[r2SCAN+rVV10] Mo(110) surface with a 1/2 ML (2×1) oxygen overlayer in threefold sites, surface O atom (bonded to 3 Mo, and to Hf of the adsorbate; 0.1 Å above the adsorbate-free surface's top heavy atom; one of 2 alike) beside intact adsorbed Hf(OMe)4, coverage = 0.89/nm2: min. O-Mo bond distance = 2.04 Å, d_max(O–Mo) = 2.17 Å, interatomic distance of the O-Hf bond (substrate to adsorbate) = 2.23 Å